Simulation summary

We ran r²SCAN on a neutral hafnium monovacancy in HfAuAg (#107) (27-atom cell, from the pure elements) and found that its formation energy E_f is 0.75 eV. We ran r²SCAN on a neutral uranium monovacancy in Ba2UNiO6 (#225) (40-atom cell, from the pure elements) (remark: doubtful) and found that its formation energy E_f is 15.76 eV. We ran r2SCAN+SOC on a neutral Ag vacancy (5-fold site) in Sr2Ag3In4Sn (P-4m2) (30-atom cell, from the pure elements) (remark: doubtful: it includes the strain energy of another functional's geometry) and found that its formation energy E_f is 0.80 eV. When a neutral Al-on-Sb antisite (site 2 of 5) in Ga2Al5As2Sb5 (R3m) (42-atom cell, from the pure elements) is calculated with LDA (remark: doubtful: it includes the strain energy of another functional's geometry), the formation energy E_f is 2.37 eV. We ran optB88-vdW on a neutral phosphorus monovacancy in magnesium germanium diphosphide (MgGeP2) (#115) (32-atom cell, from the pure elements) (remark: doubtful: it includes the strain energy of another functional's geometry) and found that its formation energy E_f is 1.24 eV. When neutral antisite ruthenium on the aluminum sublattice (next to 4 Rh and 4 Ru) in Ru2Rh3CoAl6 (#139) (24-atom cell, from the pure elements) is calculated with HSE06 (remark: doubtful: it includes the strain energy of another functional's geometry), the formation energy E_f is 2.48 eV. When a neutral Po vacancy in Po (R-3m) (32-atom cell, from the pure elements) is calculated with TM (remark: doubtful: it includes the strain energy of another functional's geometry), the formation energy E_f is 0.54 eV. We ran HSE06 on a neutral bismuth monovacancy in BaCuBiTe3 (#2) (36-atom cell, from the pure elements) (remark: doubtful: it includes the strain energy of another functional's geometry) and found that its formation energy E_f is 2.74 eV. We ran HSE06+D3(BJ) on a neutral bismuth monovacancy (site 1 of 2) in BiTe2 (#12) (36-atom cell, Te-rich) (remark: doubtful: it includes the strain energy of another functional's geometry) and found that its formation energy E_f is 1.91 eV. We ran HSE06 on a neutral Sb vacancy (3-fold site) in Ca3Cu2Mn2Sb4 (P-3m1) (33-atom cell, from the pure elements) (remark: doubtful: it includes the strain energy of another functional's geometry) and found that its formation energy E_f is 3.72 eV. When a neutral Sr vacancy (next to 4 Pd, 6 Sr and 3 Zn) in Sr4PdZn3 (Pmm2) (32-atom cell, from the pure elements) is calculated with vdW-DF-C09 (remark: doubtful: it includes the strain energy of another functional's geometry), the formation energy E_f is 2.89 eV. We ran HSE06 on neutral antisite copper on the iridium sublattice in HfIrCu4 (#216) (24-atom cell, from the pure elements) (remark: doubtful: it includes the strain energy of another functional's geometry) and found that its formation energy E_f is 0.70 eV. When a neutral chlorine monovacancy in Cs2TeCl4I2 (#139) (36-atom cell, from the pure elements) is calculated with HSE06, the formation energy E_f is 1.69 eV. When a neutral zinc monovacancy (site 5 of 6) in Mg3Zn8Ga (#8) (36-atom cell, from the pure elements) is calculated with HSE06 (remark: doubtful: it includes the strain energy of another functional's geometry), the formation energy E_f is -0.14 eV. When neutral antisite potassium on the lanthanum sublattice in KLaTi2O6 (#44) (40-atom cell, from the pure elements) is calculated with AM05 (remark: doubtful: it includes the strain energy of another functional's geometry), the formation energy E_f is 7.31 eV. We ran r2SCAN+rVV10 on the neutral boron self-interstitial in tungsten diboride (WB2) (#166) (36-atom cell, B-rich) and found that its formation energy E_f is 1.69 eV. We ran LDA on a neutral scandium monovacancy in Sc2AsTe (#194) (32-atom cell, from the pure elements) (remark: doubtful: it includes the strain energy of another functional's geometry) and found that its formation energy E_f is 3.07 eV. When a neutral yttrium monovacancy in Y2CS (#166) (28-atom cell, from the pure elements) is calculated with r2SCAN+rVV10, the formation energy E_f is 7.70 eV. When a neutral In-on-Te antisite in InGa3TeSe3 (P3m1) (32-atom cell, from the pure elements) is calculated with HSE06+D3(BJ) (remark: doubtful: it includes the strain energy of another functional's geometry), the formation energy E_f is 2.95 eV. We ran SevenNet-l3i5 (machine-learned potential) on a neutral boron monovacancy in thallium(I) orthoborate (Tl3BO3) (#176) (28-atom cell, from the pure elements) and found that its formation energy E_f is 7.52 eV. When a neutral tantalum monovacancy in TaV2Ru (#216) (32-atom cell, from the pure elements) is calculated with PBEsol, the formation energy E_f is 3.73 eV. We ran LDA on a neutral tellurium monovacancy (site 4 of 4) in In5GaTe4Se2 (#156) (36-atom cell, from the pure elements) (remark: doubtful: it includes the strain energy of another functional's geometry) and found that its formation energy E_f is 1.69 eV. When neutral antisite tellurium on the zinc sublattice (next to 3 Se and 1 Te) in Zn2SeTe (#156) (36-atom cell, from the pure elements) is calculated with r2SCAN+D4+SOC (remark: doubtful: it includes the strain energy of another functional's geometry), the formation energy E_f is 3.24 eV. When a neutral Al vacancy in Ti2AlSn (P4/mmm) (32-atom cell, from the pure elements) is calculated with r2SCAN+rVV10, the formation energy E_f is 1.95 eV.